Simulation summary

formula & symmetry & theory & static k value \\
\hline
ordered ZnSe0.8S0.2 & R3m & r²SCAN & 9.3 \\